Simulation summary

LDA (VWN) run on CoFeNi₂ (R3̄m), -0.5% (0001) biaxial strain finished: computed band-gap energy = 0.00 eV
LDA run on CHfNbSi (R3m) finished: electronic density of states near the Fermi level (within about 0.2 eV) = 0.698 states/eV per atom, mean Fermi velocity ⟨vF⟩ = 3.434 10⁵ m/s
PET-OMat-S (machine-learned potential) run on ordered Ge₀.₅Si₀.₅O₂ (P2₁), -1.2% (100) biaxial strain finished: E_strained − E_unstrained = 0.706 meV atom⁻¹, mean in-plane normal stress in the tension-positive convention = -0.613 GPa
PET-OMAD-S+D3(BJ) (machine-learned potential) run on α-titanium nitride bromide (Pmmn), -1.5% (001) biaxial strain finished: E_strained − E_unstrained = 5.615 meV atom⁻¹, mean in-plane normal stress in the tension-positive convention = -3.597 GPa